r2SCAN+rVV10 gives ScHf3Te8 [No. 166] a scandium electric field gradient (Vzz) of -1.55 ×10²¹ V/m², a Sc-site field-gradient asymmetry parameter of 0.01, a magnitude of e²qQ/h at the Sc site of 8.26 MHz, a max. NQR freq. (Sc) of 1.77 MHz, a hafnium electric field gradient (Vzz) of -9.60 ×10²¹ V/m² and a Hf-site field-gradient asymmetry parameter of 0.42.

r2SCAN gives Sc6CoSn2 [P-62m] a cobalt electric field gradient (Vzz) of 6.80 ×10²¹ V/m², a Co-site field-gradient asymmetry parameter of 0.00, a magnitude of e²qQ/h at the Co site of 69.0 MHz, a max. NQR freq. (Co) of 14.8 MHz, a tin electric field gradient (Vzz) of 17.0 ×10²¹ V/m² and a Sn-site field-gradient asymmetry parameter of 0.00.

r2SCAN+rVV10 predicts that cotunnite-type BaBrCl has a barium electric field gradient (Vzz) of -4.27 ×10²¹ V/m², a Ba-site field-gradient asymmetry parameter of 0.87, a magnitude of e²qQ/h at the Ba site of 24.4 MHz, a max. NQR freq. (Ba) of 13.6 MHz, a bromine electric field gradient (Vzz) of -4.52 ×10²¹ V/m² and a Br-site field-gradient asymmetry parameter of 0.11.

r2SCAN predicts that RuV4S8 [No. 194] has a ruthenium electric field gradient (Vzz) of 8.84 ×10²¹ V/m², a Ru-site field-gradient asymmetry parameter of 0.04, a magnitude of e²qQ/h at the Ru site of 98.3 MHz and a max. NQR freq. (Ru) of 29.5 MHz.

r2SCAN predicts that SrMgAg4In2 [No. 166] has a strontium electric field gradient (Vzz) of -0.61 ×10²¹ V/m², a Sr-site field-gradient asymmetry parameter of 0.00, a magnitude of e²qQ/h at the Sr site of 4.51 MHz, a max. NQR freq. (Sr) of 0.752 MHz, a magnesium electric field gradient (Vzz) of 0.25 ×10²¹ V/m² and a Mg-site field-gradient asymmetry parameter of 0.00.

r2SCAN+rVV10 gives CsTlB2I8 [R-3] a boron electric field gradient (Vzz) of -0.142 ×10²¹ V/m², a B-site field-gradient asymmetry parameter of 0.00, a magnitude of e²qQ/h at the B site of 0.139 MHz and a max. NQR freq. (B) of 0.070 MHz.

r2SCAN gives Y5GaSe4 [No. 87] a gallium electric field gradient (Vzz) of 2.42 ×10²¹ V/m², a Ga-site field-gradient asymmetry parameter of 0.00, a magnitude of e²qQ/h at the Ga site of 10.0 MHz, a max. NQR freq. (Ga) of 5.01 MHz, a selenium electric field gradient (Vzz) of 2.31 ×10²¹ V/m² and a Se-site field-gradient asymmetry parameter of 0.49.

r2SCAN predicts that PaNi2H6 [No. 191] has a nickel electric field gradient (Vzz) of 4.20 ×10²¹ V/m², a Ni-site field-gradient asymmetry parameter of 0.00, a magnitude of e²qQ/h at the Ni site of 16.5 MHz, a max. NQR freq. (Ni) of 8.23 MHz, a hydrogen electric field gradient (Vzz) of -0.25 ×10²¹ V/m² and a H-site field-gradient asymmetry parameter of 0.18.